First-principles data

Task: estimate the the study of adsorption in HSE06+D4 (starting from r²SCAN's structures) result for the (130) face of Mo₃CoB₃ (Cmcm).
Answer: hydrogen adsorption energy E_ads at the HSE06-D4 level -1.05 eV

Q: What does the study of adsorption in HSE06+D4 (starting from r²SCAN's structures) give for the (100) face of Sm₂C₂Te (C2/c) (slab: large)?
A: The hydrogen adsorption energy E_ads at the HSE06-D4 level is -0.23 eV.

Task: estimate the the study of adsorption in HSE06+D4 (starting from r²SCAN's structures) result for the (100) face of ordered Hf₂.₅Zr₀.₅Os₂ (P4/mmm) (remark: on one of two sides that nearly tie).
Answer: hydrogen adsorption energy E_ads at the HSE06-D4 level -1.175 eV

Q: What does the study of adsorption in HSE06+D4 (starting from r²SCAN's structures) give for the (0001) surface of In2Ga4O9 (P-3c1)?
A: The hydrogen adsorption energy E_ads at the HSE06-D4 level is 0.363 eV.

Task: estimate the the study of adsorption in HSE06+D4 (starting from r²SCAN's structures) result for the (001) face of β-In₂S₃ (remark: at this coverage).
Answer: hydrogen adsorption energy E_ads at the HSE06-D4 level 0.82 eV

Q: What does the study of adsorption in HSE06+D4 (starting from r²SCAN+rVV10's structures) give for the (112) face of Cu₂BeSnTe₄ (I4̄2m) (slab: large)?
A: The hydrogen adsorption energy E_ads at the HSE06-D4 level is -0.68 eV.

Task: estimate the the study of adsorption in HSE06+D4 (starting from r²SCAN's structures) result for the (010) face of SrInAlTe₄ (I222) (slab: large).
Answer: hydrogen adsorption energy E_ads at the HSE06-D4 level 1.21 eV

Q: What does the study of adsorption in HSE06+D4 (starting from r²SCAN+rVV10's structures) give for the (110) face of chalcopyrite MgSnAs₂?
A: The hydrogen adsorption energy E_ads at the HSE06-D4 level is -0.12 eV.

Task: estimate the the study of adsorption in HSE06+D4 (starting from r²SCAN's structures) result for the (010) face of HgO₂ (Pbca).
Answer: hydrogen adsorption energy E_ads at the HSE06-D4 level -1.49 eV

Task: estimate the the study of adsorption in HSE06+D4 (starting from r²SCAN's structures) result for the (100) surface of antiperovskite Pr3InN (Pm-3m).
Answer: hydrogen adsorption energy E_ads at the HSE06-D4 level -0.94 eV, nitrogen adsorption energy E_ads at the HSE06-D4 level -1.71 eV and HSE06-D4 adsorption energy of H relative to that of N 0.77 eV

Task: estimate the the study of adsorption in HSE06+D4 (starting from r²SCAN's structures) result for the (012) face of Ta₂BeSi (P2₁/m).
Answer: hydrogen adsorption energy E_ads at the HSE06-D4 level -1.35 eV

Task: estimate the the study of adsorption in HSE06+D4 (starting from r²SCAN's structures) result for the (112) surface of ZrIrAl5 (P4/mmm).
Answer: hydrogen adsorption energy E_ads at the HSE06-D4 level -1.00 eV, sulfur adsorption energy E_ads at the HSE06-D4 level -2.57 eV and HSE06-D4 adsorption energy of H relative to that of S 1.56 eV

Task: estimate the the study of adsorption in HSE06+D4 (starting from r²SCAN's structures) result for the (120) face of Pd₁₃Sn₂ (P1̄).
Answer: hydrogen adsorption energy E_ads at the HSE06-D4 level -0.94 eV, adsorption energy E_ads of CO calculated using HSE06 with the D4 dispersion correction -2.36 eV and E_ads(H) − E_ads(CO) (HSE06+D4) 1.42 eV

Q: What does the study of adsorption in HSE06+D4 (starting from r²SCAN's structures) give for the (001) face of Sc₂Mo (P4/nmm)?
A: The hydrogen adsorption energy E_ads at the HSE06-D4 level is -1.02 eV.

Task: estimate the the study of adsorption in HSE06+D4 (starting from r²SCAN's structures) result for the (102) face of CuBe₂GaTe₄ (I4̄2m) (remark: at this coverage).
Answer: hydrogen adsorption energy E_ads at the HSE06-D4 level 0.46 eV

Q: What does the study of adsorption in HSE06+D4 (starting from r²SCAN's structures) give for the (110) face of Zr₂TcRu (Fm3̄m)?
A: The hydrogen adsorption energy E_ads at the HSE06-D4 level is -1.41 eV.